Simulation summary

AlCuGeTe4 in I-4, no. 82 / r2SCAN+rVV10 / shear modulus: 23.8 GPa / Young's modulus: 59.3 GPa / Poisson ratio: 0.25 / theoretical density: 5.49 g/cm³ / bulk modulus under hydrostatic loading: 39.4 GPa / universal anisotropy index (5G_V/GR + KV/KR − 6): 0.66